{"formula": "Si(111), with one H on each top Si atom, then modified (H replaced by Br: 7.8 per nm²)", "case": "recoil ejection of Br from the surface, kick along the outward normal to the Br atom, which has 1 Br-Si bond to the surface and is outermost, 1.15 nm² cell at 0 K", "xc": "HSE06 on r2SCAN geometries", "remark": "the same calculation in r2SCAN missed its lab check on differences between elements' cohesive energies", "frozen-atom removal energy (to take neutral Br far away with every atom frozen) [eV]": 3.33}
{"formula": "clean Cu(110)", "case": "recoil ejection of Cu from the surface, kick along the outward normal to the Cu atom, which has 11 Cu-Cu bonds to the surface and lies 1.14 Å below the highest atom, 0.72 nm² cell at 0 K", "xc": "RPBE on r2SCAN geometries", "remark": "the same calculation in r2SCAN missed its lab check on differences between elements' cohesive energies", "frozen-atom removal energy (to take neutral Cu far away with every atom frozen) [eV]": 3.67}
{"formula": "initially clean W(110) with 7.1 F atoms added per nm²", "case": "recoil ejection of F from the surface, 0.85 nm² slab at 0 K, outermost F launched along the outward normal, 2 bonds to substrate W", "xc": "DFT-r2SCAN", "remark": "this method missed its lab check on differences between elements' cohesive energies", "frozen-atom removal energy (to take neutral F far away with every atom frozen) [eV]": 5.27}
{"formula": "amorphous SiO₂ slab bearing 1.4 free OH groups per square nanometer", "case": "recoil ejection of O from the surface, T = 0 K, cell area A = 1.45 nm², outward recoil ⊥ surface, O bound to 2 substrate Si atoms, height −0.64 Å relative to the topmost atom", "xc": "HSE06 on r2SCAN geometries", "remark": "not checked against measurements; a learned potential made the glass", "frozen-atom removal energy (to take neutral O far away with every atom frozen) [eV]": 9.07}
{"formula": "(100) surface of TiN, initially bare, with 1.4 oxygen atoms added per square nanometer", "case": "recoil ejection of TiO from the surface, whole TiO group kicked along the outward surface normal, 5 Ti–N bonds to the surface, group's Ti atom 1.66 Å below the topmost atom, 0.71 nm² cell, 0 K", "xc": "PBEsol on r2SCAN geometries", "remark": "not checked against measurements", "frozen-atom removal energy (to take neutral TiO far away with every atom frozen) [eV]": 8.21}
{"formula": "aminated monoclinic HfO2(001), with 3.8 bridging NH2 and 3.8 bridging OH per nm²", "case": "recoil ejection of NH2 from the surface, whole NH₂ group kicked along the outward surface normal, 2 N–Hf bonds to the surface, group's N atom 0.82 Å below the topmost atom, 1.06 nm² cell, 0 K", "xc": "r2SCAN+rVV10 on r2SCAN geometries", "remark": "not checked against measurements", "frozen-atom removal energy (to take neutral NH2 far away with every atom frozen) [eV]": 5.16}
{"formula": "HCl-modified H:Si₀.₅Ge₀.₅(100)-(2×1) (3.3 added HCl/nm², originally one H per dimer atom)", "case": "recoil ejection of SiCl3 from the surface, SiCl₃ recoiling as a unit along the outward normal, bound to the surface by 1 Si–Ge bond, its Si initially 1.19 Å below the uppermost atom, 1.22 nm² supercell at 0 K", "xc": "DFT-r2SCAN", "remark": "not checked against measurements", "frozen-atom removal energy (to take neutral SiCl3 far away with every atom frozen) [eV]": 2.74}
{"formula": "bare Ge(100), with buckled dimers (p(2×2))", "case": "recoil ejection of Ge from the surface, kick along the outward normal to the Ge atom, which has 3 Ge-Ge bonds to the surface and is outermost, 1.28 nm² cell at 0 K", "xc": "PBEsol on r2SCAN geometries", "remark": "the same calculation in r2SCAN missed its lab check on differences between elements' cohesive energies", "frozen-atom removal energy (to take neutral Ge far away with every atom frozen) [eV]": 5.23}
{"formula": "monolayer WS₂", "case": "recoil ejection of S from the surface, kick 25° from the outward normal at a random open azimuth to the S atom, which has 3 S-W bonds to the surface and is outermost, 1.39 nm² cell at 0 K", "xc": "PBEsol on r2SCAN geometries", "remark": "not checked against measurements", "frozen-atom removal energy (to take neutral S far away with every atom frozen) [eV]": 6.84}
{"formula": "(101̄0) surface of β-Si₃N₄ bearing 4.5 NH₂ and 4.5 NH per nm²", "case": "recoil ejection of Si(NH2) from the surface, whole Si(NH₂) group kicked along the outward surface normal, 3 Si–N bonds to the surface, group's Si atom 2.23 Å below the topmost atom, 1.32 nm² cell, 0 K", "xc": "PBEsol on r2SCAN geometries", "remark": "not checked against measurements", "frozen-atom removal energy (to take neutral Si(NH2) far away with every atom frozen) [eV]": 12.90}
{"formula": "initially clean Ru(0001) with 4.0 H atoms added per nm²", "case": "recoil ejection of H from the surface, 0.76 nm² slab at 0 K, outermost H launched along the outward normal, 3 bonds to substrate Ru", "xc": "PBEsol on r2SCAN geometries", "remark": "the same calculation in r2SCAN missed its lab check on differences between elements' cohesive energies", "frozen-atom removal energy (to take neutral H far away with every atom frozen) [eV]": 3.16}
{"formula": "clean Al(100)", "case": "recoil ejection of Al from the surface, kick along the outward normal to the Al atom, which has 8 Al-Al bonds to the surface and is outermost, 1.27 nm² cell at 0 K", "xc": "r2SCAN+rVV10 on r2SCAN geometries", "remark": "the same calculation in r2SCAN missed its lab check on differences between elements' cohesive energies", "frozen-atom removal energy (to take neutral Al far away with every atom frozen) [eV]": 4.36}
{"formula": "monolayer WSe₂", "case": "recoil ejection of Se from the surface, 1.51 nm² slab at 0 K, outermost Se launched along the outward normal, 3 bonds to substrate W", "xc": "HSE06 on r2SCAN geometries", "remark": "not checked against measurements", "frozen-atom removal energy (to take neutral Se far away with every atom frozen) [eV]": 5.90}
{"formula": "bare α-Al2O3(0001)", "case": "recoil ejection of O from the surface, kick 25° from the outward normal at a random open azimuth to the O atom, which has 3 O-Al bonds to the surface and lies 0.14 Å below the highest atom, 1.37 nm² cell at 0 K", "xc": "RPBE on r2SCAN geometries", "remark": "not checked against measurements", "frozen-atom removal energy (to take neutral O far away with every atom frozen) [eV]": 8.45}
{"formula": "monolayer of MoS2, then modified (S replaced by O: 0.7 per nm²)", "case": "recoil ejection of O from the surface, T = 0 K, cell area A = 1.40 nm², outward recoil ⊥ surface, O bound to 3 substrate Mo atoms, height −0.54 Å relative to the topmost atom", "xc": "HSE06 on r2SCAN geometries", "remark": "not checked against measurements", "frozen-atom removal energy (to take neutral O far away with every atom frozen) [eV]": 6.64}
{"formula": "clean HfN(100)", "case": "recoil ejection of N from the surface, 0.82 nm² slab at 0 K, outermost N launched along the outward normal, 5 bonds to substrate Hf", "xc": "DFT-r2SCAN", "remark": "not checked against measurements", "frozen-atom removal energy (to take neutral N far away with every atom frozen) [eV]": 8.50}
{"formula": "initially clean Mo(110) with 4.8 H atoms added per nm²", "case": "recoil ejection of Mo from the surface, kick along the outward normal to the Mo atom, which has 10 Mo-Mo and 2 Mo-H bonds to the surface and lies 1.10 Å below the highest atom, 0.84 nm² cell at 0 K", "xc": "PBEsol on r2SCAN geometries", "remark": "the same calculation in r2SCAN missed its lab check on differences between elements' cohesive energies", "frozen-atom removal energy (to take neutral Mo far away with every atom frozen) [eV]": 9.16}